With r²SCAN molecular dynamics, we obtain for the recoil ejection of H2S from the surface of zinc-blende ZnS(110), with one H2S for each top Zn, a third of them split into SH and H (one run with H<sub>2</sub>S recoiling as a unit at an initial 0.8605 eV along the outward normal, bound to the surface by 1 S–Zn bond, its S starting 0.76 Å below the uppermost atom, 1.22 nm² supercell at 0 K) a sphere-integrated magnetic moment on the H<sub>2</sub>S fragment after 24.99 fs of 0.00 μ_B, a sphere-integrated magnetic moment on the H<sub>2</sub>S fragment after 53.59 fs of 0.00 μ_B, a sphere-integrated magnetic moment on the H<sub>2</sub>S fragment after 90.99 fs of 0.00 μ_B, a sphere-integrated magnetic moment on the H<sub>2</sub>S fragment after 137.19 fs of 0.00 μ_B and a sphere-integrated magnetic moment on the H<sub>2</sub>S fragment after 194.39 fs of 0.00 μ_B.